Simulation summary

Ga₅Al₃As₆Sb₂ [No. 6], antimony-site selenium (next to 1 Al and 3 Ga), 1/4 substitution; PBEsol (remark: doubtful); ΔE_sub: -0.28 eV
Mg₂Sc₂Co [No. 139]; r2SCAN (remark: doubtful); average volume per atom: 20.2 Å³ per atom